Compound & Space group & Case & Theory & Remark & Result \\
\hline
SiO2 on InGaZnO4 (both amorphous, model 2) & - & Si atom (bonded to 4 O at 1.58 to 1.77 Å; 3.1 Å from the defect's centre; 5.5 Å into the amorphous SiO2 from the interface) at an O vacancy with added H (charge +3; 4.6 Å into the amorphous SiO2 from the interface) in a stack & r²SCAN ΔSCF on HSE06 geometries & atoms' shifts narrowly missed their lab check; one small model of the interface; includes a wider rearrangement of the stack; atoms move off their sites; the passivant doesn't stay bonded at the defect; the frozen core made Si's shifts 12% too large in test molecules & Si 2p core-level shift relative to the same atom in the defect-free structure 2.42 eV \\
cubic InP & F-43m, no. 216 & complex of substitutional cadmium on the indium site and substitutional silicon on the indium site, charge 0, atom: Si with 4 P at 2.26 to 2.30 Å, part of the defect & PBEsol ΔSCF on r²SCAN geometries & such values missed their lab check; one k-point can split like atoms by about 0.3 eV; the frozen core may make Si's shifts 10 to 20% too large & Si 2p core-level binding energy shift relative to substitutional Si on the In site in charge state +1 -0.28 eV \\
film of HfO2 on SiO2-covered Si(001) & - & Si atom (bonded to 1 O at 1.66 Å, 1 S at 2.13 Å and 2 Si at 2.29 to 2.31 Å; bonded to the added S; 0.8 Å into the Si from the Si/SiO2 interface at the channel's upper face) at a Si dangling bond (backed by two Si and one O) with added SH (charge 0; at the Si/SiO2 interface at the channel's upper face) in a stack & PBEsol ΔSCF on HSE06 geometries & atoms' shifts narrowly missed their lab check; one small model of the interface; the frozen core made Si's shifts 12% too large in test molecules & Si 2p core-level shift relative to the same atom in the defect-free structure 0.27 eV; initial-state component of the Si 2p CLS vs. the same atom in the defect-free cell 0.40 eV; ΔEB^final(Si 2p), screening term only, vs. the same atom without the defect -0.13 eV \\
SiO2-capped Si0.5Ge0.5(001) pseudomorphically strained to silicon & - & Si atom (bonded to 3 O at 1.63 to 1.65 Å and 1 Si at 2.47 Å; 1.4 Å from the defect's centre; 5.9 Å into the amorphous SiO2 from the other interface) at an O vacancy (charge 0; 5.6 Å into the amorphous SiO2 from the interface) in a stack & r²SCAN ΔSCF on HSE06 geometries & atoms' shifts narrowly missed their lab check; one small model of the interface; the alloy is an ordered stand-in; the frozen core made Si's shifts 12% too large in test molecules; includes this model's interface dipole & ΔEB(Si 2p) with respect to the mean EB inside the Si0.5Ge0.5 without the defect 3.64 eV \\
HfO2-on-silicon system with (001) substrate orientation & - & Si atom (bonded to 1 O at 1.60 Å, 1 F at 1.67 Å and 2 Si at 2.33 to 2.36 Å; bonded to the added F; 0.5 Å into the Si from the interface) at an O vacancy with added F (charge +1; 0.5 Å into the amorphous HfO2 from the interface) in a stack & PBEsol ΔSCF on HSE06 geometries & atoms' shifts narrowly missed their lab check; one small model of the interface; the frozen core made Si's shifts 12% too large in test molecules & Si 2p core-level shift relative to the same atom in the defect-free structure 0.22 eV; initial-state component of the Si 2p CLS vs. the same atom in the defect-free cell 0.15 eV; ΔEB^final(Si 2p), screening term only, vs. the same atom without the defect 0.07 eV \\
Si2N2O-on-silicon system with (001) substrate orientation & - & Si atom (bonded to 2 N at 1.74 to 1.76 Å and 2 Si at 2.29 to 2.43 Å; 1.0 Å from the defect's centre; 2.6 Å into the amorphous Si2N2O from the interface) at an N vacancy (charge -1; 3.2 Å into the amorphous Si2N2O from the interface) in a stack & HSE06 ΔSCF & atoms' shifts narrowly missed their lab check; one small model of the interface; the frozen core made Si's shifts 12% too large in test molecules; includes this model's interface dipole & ΔBE(Si 2p) vs. the interior mean of defect-free Si 1.16 eV \\
SiO2-on-silicon system with (110) substrate orientation & - & Si atom (bonded to 2 O at 1.61 to 1.62 Å, 1 S at 2.11 Å and 1 Si at 2.33 Å; bonded to the added S; 1.3 Å into the amorphous SiO2 from the interface) at a Si dangling bond (backed by two O and one Si) with added SH (charge 0; 2.1 Å into the amorphous SiO2 from the interface) in a stack & r²SCAN ΔSCF on HSE06 geometries & atoms' shifts narrowly missed their lab check; one small model of the interface; the frozen core made Si's shifts 12% too large in test molecules & Si 2p core-level shift relative to the same atom in the defect-free structure 0.32 eV \\
c-Si & - & complex of substitutional gallium and substitutional platinum, charge -1, atom: Si with 3 Si at 2.32 to 2.36 Å and 1 Pt at 2.33 Å, 2.3 Å from the defect & HSE06 ΔSCF on r²SCAN geometries & such values missed their lab check; the ground state's spin is unsure; one k-point can split like atoms by about 0.3 eV; the frozen core may make Si's shifts 10 to 20% too large & Si 2p BE shift vs. pristine crystal -0.95 eV \\
HfO2/SiO2 on (001) Si0.75Ge0.25 coherently strained to silicon & - & Si atom (bonded to 1 F at 1.68 Å, 1 O at 1.69 Å, 2 Si at 2.47 to 2.61 Å and 1 Ge at 2.47 Å; bonded to the added F; 0.1 Å into the amorphous SiO2 from the Si0.75Ge0.25/SiO2 interface at the channel's upper face) at an O vacancy with added F (charge -1; 0.6 Å into the amorphous SiO2 from the Si0.75Ge0.25/SiO2 interface at the channel's upper face) in a stack & HSE06 ΔSCF & atoms' shifts narrowly missed their lab check; one small model of the interface; the alloy is an ordered stand-in; the frozen core made Si's shifts 12% too large in test molecules; includes this model's interface dipole & ΔEB(Si 2p) with respect to the mean EB inside the Si0.75Ge0.25 without the defect 1.34 eV \\
4H-SiC substrate with its polar faces covered by nitrided SiO2 & - & Si atom (bonded to 1 H at 1.74 Å and 4 C at 1.90 to 1.98 Å; bonded to the added H; 3.2 Å into the 4H-SiC from the interface at the Si face (0001) of 4H-SiC) at interstitial H (charge -1; 2.5 Å into the 4H-SiC from the interface at the Si face (0001) of 4H-SiC) in a stack & PBEsol ΔSCF on HSE06 geometries & atoms' shifts narrowly missed their lab check; one small model of the interface; the frozen core made Si's shifts 12% too large in test molecules & Si 2p core-level shift relative to the mean binding energy inside defect-free 4H-SiC -0.44 eV; Si 2p ΔBE (initial-state part, ref. mean BE inside 4H-SiC without the defect) -0.37 eV; final-state term of ΔBE(Si 2p) vs. avg. BE inside defect-free 4H-SiC -0.07 eV \\
a-ZrO2/a-SiO2 stack & - & Si atom (bonded to 4 O at 1.57 to 1.73 Å; 2.2 Å from the defect's centre; 1.5 Å into the amorphous SiO2 from the interface) at an O vacancy (charge +2; 3.1 Å into the amorphous SiO2 from the interface) in a stack & PBEsol ΔSCF on HSE06 geometries & atoms' shifts narrowly missed their lab check; one small model of the interface; the frozen core made Si's shifts 12% too large in test molecules; not converged with the cell's size & Si 2p core-level shift relative to the same atom in the defect-free structure 0.24 eV; initial-state component of the Si 2p CLS vs. the same atom in the defect-free cell 0.26 eV \\
diamond-cubic Ge & Fd-3m & Si on Ge's site next to Si on Ge's site, at the measured lattice, charge 0, atom: Si with 1 Si at 2.37 Å and 3 Ge at 2.41 Å, part of the defect & PBEsol ΔSCF on r²SCAN geometries & such values missed their lab check; one k-point can split like atoms by about 0.3 eV; the frozen core may make Si's shifts 10 to 20% too large & Si 2p core-level binding energy shift relative to substitutional Si on the Ge site in charge state 0 -0.01 eV \\
Si4O5N2-on-silicon system with (001) substrate orientation & - & Si atom (bonded to 2 O at 1.64 to 1.65 Å and 2 Si at 2.28 to 2.32 Å; bonded to the added O; 1.2 Å into the Si from the interface) at interstitial O (charge 0; 0.5 Å into the Si from the interface) in a stack & PBEsol ΔSCF on HSE06 geometries & atoms' shifts narrowly missed their lab check; one small model of the interface; the frozen core made Si's shifts 12% too large in test molecules & ΔBE(Si 2p) vs. the interior mean of defect-free Si 1.26 eV; initial-state (IS) core-level shift ΔEIS of Si 2p, with the mean binding energy inside the defect-free silicon taken as zero 0.57 eV; Si 2p final-state shift, referenced to the mean peak position in the interior of the pristine Si 0.69 eV \\
4H-SiC & - & titanium at an interstitial site, 4H polytype, charge +4, atom: Si with 4 C at 1.77 to 2.10 Å and 1 Ti at 2.34 Å, 2.3 Å from the defect & HSE06 ΔSCF on r²SCAN geometries & such values missed their lab check; the frozen core may make Si's shifts 10 to 20% too large & Si 2p binding energy shift with respect to the corresponding site in the pristine bulk 2.38 eV; Si 2p core-level binding energy shift relative to the average over Si sites in the perfect crystal 2.40 eV \\
HfO2/SiO2 on Si0.5Ge0.5(001) strained to Si & - & Si atom (bonded to 1 F at 1.60 Å, 1 O at 1.65 Å, 1 Si at 2.32 Å and 1 Ge at 2.33 Å; bonded to the added F; 0.8 Å into the Si0.5Ge0.5 from the Si0.5Ge0.5/SiO2 interface at the channel's upper face) at a Si dangling bond (backed by one Ge, one O and one Si) with added F (charge 0; 0.2 Å into the Si0.5Ge0.5 from the Si0.5Ge0.5/SiO2 interface at the channel's upper face) in a stack & HSE06 ΔSCF & atoms' shifts narrowly missed their lab check; one small model of the interface; the alloy is an ordered stand-in; the frozen core made Si's shifts 12% too large in test molecules & ΔEB(Si 2p) with respect to the mean EB inside the Si0.5Ge0.5 without the defect 1.87 eV \\
pseudomorphic Si0.5Ge0.5/Si(001) & - & Si atom (bonded to 3 Si at 2.34 to 2.48 Å; 2.0 Å from the defect's centre; 7.7 Å into the Si0.5Ge0.5 from the other interface) at a Ge vacancy (charge 0; 7.8 Å into the Si0.5Ge0.5 from the interface) in a stack & HSE06 ΔSCF & atoms' shifts narrowly missed their lab check; one small model of the interface; the frozen core made Si's shifts 12% too large in test molecules & Si 2p core-level shift relative to the same atom in the defect-free structure 0.05 eV \\
monoclinic HfO2(001)/amorphous SiO2 stack & - & Si atom (bonded to 4 O at 1.59 to 1.67 Å; 2.3 Å from the defect's centre; 0.9 Å into the amorphous SiO2 from the interface) at interstitial H (charge +1; 1.7 Å into the amorphous SiO2 from the interface) in a stack & HSE06 ΔSCF & atoms' shifts narrowly missed their lab check; one small model of the interface; the frozen core made Si's shifts 12% too large in test molecules & Si 2p binding energy shift relative to the average inside the defect-free amorphous SiO2 0.35 eV \\
a-Al2O3/a-SiO2 stack & - & Si atom (bonded to 3 O at 1.64 Å and 1 Si at 2.50 Å; 1.3 Å from the defect's centre; 1.9 Å into the amorphous SiO2 from the interface) at an O vacancy (charge 0; 2.9 Å into the amorphous SiO2 from the interface) in a stack & r²SCAN ΔSCF on HSE06 geometries & atoms' shifts narrowly missed their lab check; one small model of the interface; the frozen core made Si's shifts 12% too large in test molecules & Si 2p binding energy shift relative to the average inside the defect-free amorphous SiO2 -1.10 eV \\
amorphous SiO2 between Pt(111) electrodes & - & Si atom (bonded to 4 O at 1.62 to 1.63 Å; 3.0 Å into the amorphous SiO2 from the electrode's outer plane) in a stack & PBEsol ΔSCF on r²SCAN geometries & atoms' shifts narrowly missed their lab check; one small model of the interface; the stack has a lower, rebuilt form; the shift's zero is unsure by a few tenths of an eV; the frozen core made Si's shifts 12% too large in test molecules & ΔBE(Si 2p) vs. the mean in amorphous SiO2 at 3–5.5 Å from the metal -0.36 eV; Si 2p BE shift excluding final-state screening, referenced to the mean line of the amorphous SiO2 region 3 to 5.5 Å from the metal 0.07 eV; total minus initial-state Si 2p core-level shift (both relative to the mean line in amorphous SiO2 at 3 to 5.5 Å from the metal) -0.43 eV \\
Hf0.5Zr0.5O2/SiO2 on Si(001) & - & Si atom (bonded to 3 O at 1.69 to 1.78 Å and 1 Zr at 3.26 Å; 1.3 Å from the defect's centre; 0.7 Å into the amorphous SiO2 from the SiO2/Hf0.5Zr0.5O2 interface nearest the channel's lower face) at an O vacancy (charge 0; 0.1 Å into the amorphous Hf0.5Zr0.5O2 from the SiO2/Hf0.5Zr0.5O2 interface nearest the channel's lower face) in a stack & r²SCAN ΔSCF on HSE06 geometries & atoms' shifts narrowly missed their lab check; one small model of the interface; a final state kept from drawing electrons into an empty level; the frozen core made Si's shifts 12% too large in test molecules & Si 2p core-level shift relative to the same atom in the defect-free structure -1.26 eV \\
HfZrO4 & Pc, no. 7 & complex of substitutional scandium on the hafnium site and substitutional silicon on the hafnium site, polar orthorhombic phase, Hf and Zr in alternate (001) planes, charge -1, atom: Si with 4 O at 1.65 to 1.69 Å, part of the defect & HSE06 ΔSCF on r²SCAN geometries & such values missed their lab check; the frozen core may make Si's shifts 10 to 20% too large & Si 2p core-level binding energy shift relative to substitutional Si on the Hf site in charge state 0 -0.25 eV \\